β-Si3N4(10-10) (4.5 NH2 nm⁻², 4.5 NH nm⁻²) covered with 6.0 nm⁻² of adsorbed HCl, reaction HCl(g) → HCl(surface, split or whole), 1.32 nm² surface cell
functional: RPBE//r2SCAN+rVV10
remark: not checked against measurements
ΔE_r averaged over coverage from 0 to this value: -0.69 eV
mean energy change of the reaction on going from 4.5 nm⁻² to this coverage: -0.31 eV

Rh(100) + 10.5 H/nm² (adsorbed on the bare surface), reaction H(g) → H(surface), 1.15 nm² surface cell
functional: RPBE//r2SCAN+rVV10
remark: r2SCAN+rVV10 missed its lab check; r2SCAN+rVV10's magnetism here may be an artefact
ΔE_r averaged over coverage from 0 to this value: -2.63 eV

H-terminated Si(111) (one H per top Si atom) with 3.5 H per nm² additionally adsorbed, reaction 1/2 H2(g) → H(surface), 1.15 nm² surface cell
functional: r2SCAN+rVV10
remark: this method missed its lab check on metals; a rebuilt layer, which a real surface needn't reach
ΔE_r averaged over coverage from 0 to this value: 0.18 eV
mean energy change of the reaction on going from 1.7 nm⁻² to this coverage: 0.06 eV

initially bare Nb(110), after adsorbing 4.3 Br per nm², reaction 1/2 Br2(g) → Br(surface), 0.92 nm² cell
functional: rev-vdW-DF2//r2SCAN+rVV10
remark: r2SCAN+rVV10 missed its lab check
ΔE_r averaged over coverage from 0 to this value: -3.16 eV
mean energy change of the reaction on going from 3.3 nm⁻² to this coverage: -2.97 eV

Pd(100) + 3.3 Cl/nm² (adsorbed on the bare surface), reaction Cl(g) → Cl(surface), 1.21 nm² surface cell
functional: r2SCAN+rVV10
remark: this method missed its lab check; its electronic state is in doubt; r2SCAN+rVV10's magnetism here may be an artefact
ΔE_r averaged over coverage from 0 to this value: -3.71 eV

rearranged form of bare C54-TiSi2(001), after adsorbing 7.7 N per nm², reaction 1/2 N2(g) → N(surface), 1.57 nm² cell
functional: r2SCAN+rVV10
remark: not checked against measurements; a rebuilt layer, which a real surface needn't reach
ΔE_r averaged over coverage from 0 to this value: -1.65 eV
mean energy change of the reaction on going from 5.1 nm⁻² to this coverage: -1.58 eV

cubic-phase TaN (100) surface, bare before adsorption, with 15.6 × 10¹⁴ O atoms/cm² adsorbed, reaction O(g) → O(surface), 0.77 nm² surface cell
functional: rev-vdW-DF2//r2SCAN+rVV10
remark: not checked against measurements; a rebuilt layer, which a real surface needn't reach; r2SCAN+rVV10's magnetism here may be an artefact; the slab may be too thin; the starting surface has a lower form
ΔE_r averaged over coverage from 0 to this value: -7.15 eV

initially clean m-ZrO2(001) after O → 2 Cl exchange at 2.8 O/nm² (rearranged structure), reaction O(surface) + Cl2(g) → 2 Cl(surface) + 1/2 O2(g), 1.07 nm² surface cell
functional: r2SCAN+rVV10
remark: not checked against measurements; a rebuilt layer, which a real surface needn't reach
ΔE_r averaged over coverage from 0 to this value: -1.41 eV